Computed values

Within BLYP, CoIn2Ni in P4/mmm is found to have an electronic DOS in a window of about ±0.2 eV centered on the Fermi energy of 0.597 states/eV per atom, a spin polarization near E_F of -23.51 % and a highest spin moment of any atom of 0.819 μB.

Within r2SCAN+rVV10, NbTaCN in Pmm2 (+3% uniaxial strain along [010]) is found to have an electronic DOS in a window of about ±0.2 eV centered on the Fermi energy of 0.541 states/eV per atom and an avg. Fermi velocity v_F of 3.660 10⁵ m/s.